* reaction Al(CH3)3* → Al(CH3)2* + CH3* on Al-terminated θ-CuAl2(001) precovered with 2.2 hfac per nm², 1.83 nm² cell, hfac: hexafluoroacetylacetonate: RPBE//rev-vdW-DF2 (remark: the surface itself rearranges; counts from the reactant's rearranged layer; the search may have missed a lower arrangement of the layer) transition-state energy relative to the gas-phase reactant 1.51 eV
* *SiCl3N(C(CH3)(NCH3))(CH3) → *Me-amd + *SiCl3 on CoSi2(111) (Si-term.), Me-amd: N,N'-dimethylacetamidinate: rev-vdW-DF2 (remark: this method missed its lab check; only an estimate, as no saddle converged) transition-state energy relative to the gas-phase reactant 0.21 eV
* reaction Mo(CH2CHCH2)Cp(CO)2* → MoCp(CO)2* + CH2CHCH2* on Mo(110) precovered with 11.4 H per nm², 1.75 nm² cell: r2SCAN+rVV10//rev-vdW-DF2 (remark: the same calculation in rev-vdW-DF2 missed its lab check on clean surfaces' barriers; the path may rise further; only an estimate, as no saddle converged) transition-state energy relative to the gas-phase reactant -3.57 eV
* loss of one O atom from adsorbed RuO3 to the Ru(0001) surface, leaving RuO2* and O*, at a carbon precoverage of 3.9 atoms per nm², 1.02 nm² cell: RPBE//rev-vdW-DF2 (remark: the search may have missed a lower arrangement of the layer; any barrier to entering the layer is left out; the top lies below the separated reactants or products) transition-state energy relative to the gas-phase reactant -2.49 eV
* formation of 2 O* from surface-bound O2 on the (111) facet of Ir with an adlayer of 1.9 acetylacetonate ligands per nm², 1.61 nm² cell, acac: acetylacetonate: rev-vdW-DF2 (remark: this method missed its lab check on clean surfaces' barriers; the barrier may be too high, as the path starts above the reactants' lowest state; any barrier to entering the layer is left out) transition-state energy relative to the gas-phase reactant -1.55 eV
* scission of surface-bound SiCl3N(CH3)2 into surface-bound N(CH3)2 and SiCl3 on the Ni/Si termination of NiSi(111): RPBE//rev-vdW-DF2 (remark: only an estimate, as no saddle converged; further bonds break past the saddle) transition-state energy relative to the gas-phase reactant 1.53 eV
* elementary step BH2N(C(CH3)(NCH3))(CH3)* → BH2* + Me-amd* on the (111) surface of copper, Me-amd: N,N'-dimethylacetamidinate: RPBE//rev-vdW-DF2 transition-state energy relative to the gas-phase reactant 1.53 eV
* loss of one I atom from adsorbed SiI3CH2CHCH2 to the surface, forming SiI2CH2CHCH2* and I*, on Si-terminated NiSi2(111): RPBE//rev-vdW-DF2 transition-state energy relative to the gas-phase reactant 0.83 eV
* H loss from SiH4* to form SiH3* and H* on the Si-terminated (111) facet of C54-type TiSi2 already bearing 7.3 Cl adatoms per nm², 1.36 nm² cell: optB88-vdW//rev-vdW-DF2 (remark: the same calculation in rev-vdW-DF2 missed its lab check on clean surfaces' barriers; the layer has a lower arrangement that the search missed; the surface itself rearranges; counts from the reactant's rearranged layer; the top may be too high, as its layer is in a higher form than the reactant's; may include a further rebuilding of the surface; any barrier to entering the layer is left out) transition-state energy relative to the gas-phase reactant 0.36 eV
* the reaction NH3* → NH2* + H* on Rh(111) precovered with 1.9 acac per nm², 1.57 nm² cell, acac: acetylacetonate: rev-vdW-DF2 (remark: this method missed its lab check on clean surfaces' barriers; any barrier to entering the layer is left out) transition-state energy relative to the gas-phase reactant 0.22 eV
* scission of the bond between Al and N(CH3)2 in Al(N(CH3)2)2(acac)* giving Al(N(CH3)2)(acac)* + N(CH3)2* on the Al/Ir-terminated IrAl(110) slab, acac: acetylacetonate: RPBE//rev-vdW-DF2 transition-state energy relative to the gas-phase reactant 0.94 eV
* the reaction AlH(CH3)2* → AlH(CH3)* + CH3* on Al/Ni-terminated NiAl(110) precovered with 8.5 CO per nm², 0.94 nm² cell: rev-vdW-DF2 (remark: this method missed its lab check on clean surfaces' barriers; any barrier to entering the layer is left out) transition-state energy relative to the gas-phase reactant -0.36 eV
* loss of one I atom from adsorbed SiHI3 to the surface, forming SiHI2* and I*, on Si-terminated NbSi2(10-12): rev-vdW-DF2 (remark: this method missed its lab check; the barrier may be too low, as DFT didn't follow the whole path) transition-state energy relative to the gas-phase reactant -1.63 eV
* the reaction Co(iPr-dad)2* → Co(CH3CH(CH3)NCHCNCH(CH3)CH3)(iPr-dad)* + H* on Co/Si-terminated CoSi(100), iPr-dad: 1,4-diisopropyl-1,4-diazabutadiene: rev-vdW-DF2 (remark: this method missed its lab check) transition-state energy relative to the gas-phase reactant -1.35 eV
* dissociation of adsorbed SiBr3I into SiBr2I* and Br* on Si-terminated t-MoSi2(112) (tetragonal): optB88-vdW//rev-vdW-DF2 (remark: the same calculation in rev-vdW-DF2 missed its lab check) transition-state energy relative to the gas-phase reactant -1.07 eV
* the reaction AlH2(acac)* → AlH(acac)* + H* on Al/Sc-terminated Al3Sc(111), acac: acetylacetonate: RPBE//rev-vdW-DF2 transition-state energy relative to the gas-phase reactant 0.16 eV